Simulation summary

r²SCAN+rVV10 predicts that neutral V<sub>Cu</sub> in Co<sub>4</sub>NiCu (No. 174) (36-atom cell) (remark: doubtful) has a total spin magnetic moment of the cell of 48.97 Bohr magnetons.
r2SCAN meta-GGA predicts that Ti<sub>2</sub>RuNi<sub>2</sub>Al<sub>5</sub> (No. 123) has a unit-cell parameter a of 2.903 Å and a unit cell dimension c of 16.47 Å.
r2SCAN meta-GGA predicts that Sn<sub>Ge</sub> in Ag<sub>2</sub>GeS<sub>3</sub> (No. 36) (1 in 6) has a substitution energy E<sub>sub</sub> of -0.06 eV.
TM predicts that W substituting for Mo (site 3 of 3) in Mo7CrN8 (P3m1) (1 in 14) (remark: doubtful: it includes the strain energy of another functional's geometry) has a substitution energy E<sub>sub</sub> of 0.41 eV.
DFT (PBEsol) predicts that TiNb2Ge2 (P4/mbm) has a ΔH<sub>f</sub> of -0.62 eV/atom.
v2-sregTM predicts that a (110) film of YAu2In (about 7 Å thick) has a D(E) averaged from about 0.2 eV below to about 0.2 eV above E<sub>F</sub> of 0.478 states/eV per atom.
PET-OMat-S (machine-learned potential) gives Re<sub>Si</sub> in fluorite-type NiSi<sub>2</sub> (1 in 32) a substitution energy E<sub>sub</sub> of 1.13 eV.
DFT (PBEsol) gives neutral Mn<sub>Al</sub> in MnAu<sub>2</sub>Al (No. 123) (32-atom cell, from the pure elements) (remark: not the ground state) a ΔE<sub>f</sub> of 1.02 eV.